DFT results

1. Ga₂IrO₅ [No. 12]: r2SCAN meta-GGA volumetric mass density 8.23 g/cm³, formation energy ΔEcp relative to the most competing phases 82 meV/atom, cohesive energy Ec 4.95 eV per atom, DOS at the Fermi level 0.14 per eV per atom
2. Ba2ZnZrS5 [Cmc21]: r2SCAN meta-GGA net magnetization 0.00 μB/atom
3. In₂N [No. 156]: r2SCAN meta-GGA volumetric mass density 6.98 g/cm³, cohesive energy Ec 3.25 eV per atom, DOS at the Fermi level 0.13 per eV per atom
4. MnCo3 [Immm]: r2SCAN meta-GGA formation energy from the elements -0.12 eV per atom
5. Mn3Al [P63/mmc], (10-12) surface: r2SCAN meta-GGA surface energy σ 1.85 J/m^2
6. RbVF3 [P63/mmc]: r2SCAN meta-GGA net magnetization 0.00 μB/atom
7. Bi [No. 141]: DFT (PBEsol) net magnetization 0.00 μB/atom
8. MnNH·NH3 [P21/c]: r²SCAN+U+rVV10 net magnetization 0.00 μB/atom
9. Pd₄Cu₅ [No. 164], nonmagnetic calculation: r2SCAN meta-GGA atomic volume 13.1 Å³/atom
10. NaCaP [No. 129]: r2SCAN meta-GGA formation energy from the elements -0.96 eV per atom
11. BaVO₃ [No. 166]: r2SCAN meta-GGA shear elastic modulus 61 GPa, E 157 GPa
12. YHfSnN₃ [No. 12]: r²SCAN+rVV10 atomic volume 14.5 Å³/atom
13. NbBiSb [No. 12]: the learned potential PET-MAD, at its own relaxed structure and not DFT's V0 (MLIP-relaxed structure) 24.30 Å³/atom, E_f (MLIP energies, MLIP-relaxed geometries) -0.118 eV per atom, ΔE_MLIP vs. competing phases (all phases MLIP-relaxed) 107 meV/atom
14. MoCrRh₆ [No. 187], double counting: fixed, bands: r2scan, kelvin: 600: r²SCAN+DMFT at 600 K with a fixed double counting, paramagnetic DMFT bandgap Eg in the PM phase 0.0 eV, DMFT local moment m_loc on long timescales 1.24 μB, equal-time local moment from DMFT 2.49 μB
15. Bi₂CoTe₅ [No. 2]: r²SCAN+rVV10 formation energy from the elements -0.20 eV per atom
16. Y₂Zr₂O₇ [No. 8]: r2SCAN meta-GGA calculated smallest direct gap 4.44 eV